Computed values

formula  space group  theory  result
Zn3Ir2La  P6/mmm  r²SCAN  DOS at EF with SOC 0.39 per eV per atom; cohesive energy with SOC 4.06 eV/atom
IrCuCa2O6  P-1  r²SCAN  formation energy per atom -1.80 eV/atom
InRh5Sc6  Immm  r²SCAN  position of the reflectivity dip 490 nm; reflectivity at the dip 29 %
ZnIr2Sc2  C2/c  r²SCAN  DOS at EF with SOC 0.30 per eV per atom; cohesive energy with SOC 5.26 eV/atom
CuHoAs2  P4/nmm  r²SCAN  optical reflectivity R at 450 nm 39 %; optical reflectivity R at 550 nm 43 %; optical reflectivity R at 633 nm 49 %; optical reflectivity R at 650 nm 49 %
ZrNAt  Pmmn  r2SCAN+rVV10  a-axis hole mass mh,a 0.16 mₑ; hole eff. mass (b direction) 1.3 mₑ; hole effective mass along [001] 1.6 mₑ
Cu2UO2(PO4)2  C2/m  r²SCAN  electron effective mass me* along the b direction 3.6 mₑ; effective electron mass at 2° to the c direction 13 mₑ
ilmenite-type sodium manganese trichloride  -  r2SCAN+U  elastic stiffness constant C11 52.5 GPa; elastic stiffness constant C12 25.5 GPa; elastic stiffness constant C13 20.9 GPa; elastic stiffness constant C33 43.7 GPa; elastic stiffness constant C44 13.1 GPa; elastic stiffness constant C14 -0.6 GPa
Ni5Zn2Si  I4/mmm  r²SCAN  partial DOS of Ni 3d states at EF per eV and Ni atom 0.59; partial DOS of Zn 3d states at EF per eV and Zn atom 0.014; partial DOS of Si 3p states at EF per eV and Si atom 0.27
Ni8Zr3Mg  R3m  r²SCAN  zirconium 4d occupation number per atom 3.2; occupied Zr 4d band center relative to the Fermi level -2.72 eV; nickel 3d occupation number per atom 8.8; occupied Ni 3d band center relative to the Fermi level -2.22 eV
La3SbS6  Cmc21  r2SCAN+rVV10  shortest Sb–S distance 2.48 Å; shortest La–S distance 2.82 Å
Sc6Sb2As3Te  C2/m  r²SCAN  N(EF) 0.23 per eV per atom
PtSnO4  P2/m  r²SCAN  volume per atom 11.5 Å3/atom
Sr2PdCu2  C2/c  r²SCAN  absolute value of the nuclear quadrupole coupling constant of palladium 144 MHz; Pd NQR frequency ν_NQR (highest line) 42.2 MHz; electric field gradient (EFG) Vzz at copper nuclei 7.02 ×10²¹ V/m²; asymmetry parameter of the electric field gradient at Cu 0.10; absolute value of the nuclear quadrupole coupling constant of copper 37.3 MHz; Cu NQR frequency ν_NQR (highest line) 18.7 MHz
ZrDy2Tl2Se6  C2/m  r2SCAN+rVV10 shifted to the HSE06 gap  RI (long-wavelength limit) 2.75; clamped-ion dielectric permittivity ε(∞) 7.58; refractive index at 589 nm 3.20; Δn (long-wavelength limit) 0.058; birefringence at a wavelength of 589 nm 0.258; direct-transition absorption onset at α = 1 × 10⁴ cm⁻¹ 2.20 eV
Nb2TaScC4  P2/m  r²SCAN  mean Bader atomic volume of scandium 8.6 Å³; mean Bader atomic volume of tantalum 11.0 Å³; mean Bader atomic volume of niobium 10.9 Å³; mean Bader atomic volume of carbon 12.4 Å³